First-principles data

Ca1 Se2 Y1 (P4/mmm)
functional: DFT (LDA)
N(E) within ~0.4 eV of E_F: 0.311 states/eV per atom

C6H6IP (P2_1/m), -0.8% uniaxial strain along [010]
functional: optB88-vdW
directionally averaged hole effective mass (harmonic mean): 2.538 m0

Cr1 Ni1 W1 (Imma)
functional: DFT (PBEsol)
N(E) within ~0.2 eV of E_F: 1.126 states/eV per atom

O4 Sr1 W1 (P2/c), +3% uniaxial strain along [001]
functional: HSE06+BSE
electron–hole binding energy of the lowest direct excitonic state: 1.339 eV
energy of the lowest optically active exciton: 3.675 eV
refractive index at 589 nm including excitonic effects: 2.087
measured: unstrained O4 Sr1 W1 (I41/a): refractive index 1.8618 (at 589 nm, in the basal plane)

MnIrCoPb (F-43m), on the lattice of MnIrCoGe
functional: DFT (PBEsol)
elastic-constant Debye temperature T_D: 318.1 K

Cd1 S3 Sn2 (I4/mmm), I4/mmm order
functional: DFT (r2SCAN)
a: 4.075 Å
length of lattice vector c: 17.16 Å
density ρ: 5.197 g/cm3
mean NN distance: 2.645 Å

Ge3 N4 Nb3 O6 (Amm2)
functional: SevenNet-0 (machine-learned potential)
bulk elastic modulus: 132 GPa

Al4 Fe1 Ga2 Sc2 (I4/mmm)
functional: HSEsol
bulk elastic modulus: 100 GPa

Ni4GeSi3 (P4mm)
functional: GFN1-xTB (tight binding)
remark: without LO-TO splitting
highest-frequency Γ mode without LO–TO splitting: 303 cm-1

Sb1 Sc5 (Cmmm), at 2 GPa
functional: DFT (r2SCAN)
calculated VBM–CBM gap: 0.0 eV

Fe1 Rh4 Sn2 Zn1 (P4/mmm)
functional: hybrid DFT (HSE06)
remark: not the ground state
N(E) within ~0.2 eV of E_F: 0.306 states/eV per atom
spin polarization near the Fermi level: -39.95 %
largest on-site spin moment: 3.647 Bohr magnetons

Au1 Zn5 (Cmmm)
functional: AM05
optical reflectivity at a wavelength of 589 nm: 84.07 %
index of refraction n for 589 nm light: 1.327
extinction coefficient k at 589 nm: 5.284
index of refraction n for 193 nm light: 0.658
extinction coefficient k at 193 nm: 1.761